Crystal; Case; Method; Remark; Mean initial-state Ga 1s BE shift of the 27 atoms with 4 O nearest neighbors (vs. the overall Ga mean) [eV]; Mean initial-state Ga 1s BE shift of the 18 atoms with 5 O nearest neighbors (vs. the overall Ga mean) [eV]; Mean initial-state Ga 1s BE shift of the 3 atoms with 6 O nearest neighbors (vs. the overall Ga mean) [eV]
amorphous phase of In-Ga-Zn-O with 1:4:1 cation stoichiometry; 48 Ga atoms, sample 7, generated by quenching, no defect introduced; DFT (r2SCAN); "not checked against measurements; a learned potential made the glass"; 0.05; -0.05; -0.16